Computed values

formula; symmetry; case; theory; remark; result; experimental value
Mn4FeCoGe2; P-4m2; 2 + 2 superlattice; optB86b-vdW; doubtful: it includes the strain energy of another functional's geometry; enthalpy of formation -0.16 eV per atom; -
orthorhombic CoGeMn; -; -; DFT-r2SCAN; -; net spin moment 1.34 μ_B/atom; saturation moment per atom 1.29 μB (TiNiSi type)